Simulation summary

1. beta-silicon nitride, B(Si), net charge -1 e: r2SCAN distance from B to N (the nearest N) 1.60 Å, stretching force constant between B and N (the nearest N) 4.5 eV/Å², distance from B to N (the 2nd nearest N) 1.62 Å, stretching force constant between B and N (the 2nd nearest N) 3.8 eV/Å², distance from B to N (the 3rd to 4th nearest N) 1.63 Å, stretching force constant between B and N (the 3rd to 4th nearest N) 3.3 eV/Å²